* ordered Mg0.25Zn0.75S [No. 6], (001) facet, MgS-terminated, with ZnS beneath, from the bulk band edges: r2SCAN meta-GGA ionization energy 6.0 eV
* Ca2O10Si2SnTi [No. 2], Sb on the Sn site: HSE06 hybrid DFT transition level above valence band (+1/0) 4.07 eV, transition level below conduction band (+1/0) 0.98 eV, transition level above valence band (0/-1) 4.87 eV, transition level below conduction band (0/-1) 0.18 eV